Calculated properties

| Crystal | Symmetry | Case | Functional | Adsorption energy of O by HSE06+D4 [eV] | Adsorption energy of S by HSE06+D4 [eV] | Adsorption energy of O less that of S by HSE06+D4 [eV] |
|---|---|---|---|---|---|---|
| silver zinc gallium telluride (AgZnGaTe3) | #8 | (010)-oriented surface | the study of adsorption in HSE06+D4 (starting from r2SCAN+rVV10's structures) | 1.68 | 0.30 | 1.374 |